1. Ba4Al (space group I4/m, no. 87): GGA-PBEsol calculated energy gap 0.00 eV
2. Ti3Nb2C2N3 (space group I4/mmm, no. 139): HSE calculated energy gap 0.00 eV
3. CaTaNO2 (space group I4/mcm, no. 140): HSE calculated energy gap 2.32 eV; vs experimental value: CaTaNO2 (Pnma): optical gap 2.4 eV (powder, diffuse reflectance onset)
4. MgHg2Zn2Te5 (space group I-4m2), (100) surface, 4.5 Å film: HSEsol calculated energy gap 2.26 eV
5. ScCuSe2 (space group C2/m, no. 12), (001)-oriented surface, film thickness 11.7 Å: HSE12s calculated energy gap 1.90 eV
6. Sc3Pt3CuGe2 (space group P-62m), (10-10) surface, 5.7 Å film: r²SCAN calculated energy gap 0.00 eV
7. inverse Heusler Mn2FeAl: r²SCAN calculated energy gap 0.00 eV
8. Y2CF2 (space group P-3m1, no. 164), (11-20)-oriented surface, film thickness 5.4 Å: HSE03+SOC calculated energy gap 0.87 eV
9. V2MoS6 (space group C2/m, no. 12), isolated sheet, 2-layer-thick film: HSE12s calculated energy gap 0.00 eV
10. Ag2BiSbSe4 (space group Imma), (110) surface, 5.7 Å film: HSE12s calculated energy gap 1.72 eV
11. Heusler MnCu2In, (110)-oriented surface, film thickness 6.5 Å: r2SCAN+rVV10 calculated energy gap 0.00 eV
12. Ca2CuFeO3S (space group P4/nmm), (100) surface, 5.6 Å film: HSE (remark: doubtful) calculated energy gap 0.74 eV
13. In3BiTe (space group P21/m, no. 11), (010)-oriented surface, film thickness 7.1 Å: r²SCAN calculated energy gap 0.00 eV
14. CdO (space group I4/m, no. 87), (110)-oriented surface, film thickness 12.8 Å: HISS calculated energy gap 2.52 eV; vs experimental value: bulk CdO (Fm-3m): optical gap 2.1 eV (mostly optical values, may exceed electronic gap)
15. Sc2Ti6As3P (space group Amm2): GGA-PBEsol calculated energy gap 0.00 eV
16. BaPdGe (space group P213, no. 198), (001)-oriented surface, film thickness 10.1 Å: r2SCAN+D3(BJ) calculated energy gap 0.00 eV